{"formula": "uncovered (0001) face of cobalt", "case": "surface Co atom (bonded to 9 Co, and to C of the adsorbate; level with the adsorbate-free surface's top heavy atom; one of 2 alike) beside intact adsorbed C2H4, coverage = 1.19/nm2", "xc": "r²SCAN ΔSCF on r²SCAN+rVV10 geometries", "remark": "its calibration, in a metal, may not carry over; about the mean of a spin-split line", "Co 2p3/2 BE (vs. EF, one-point calibration to experiment) [eV]": 778.33}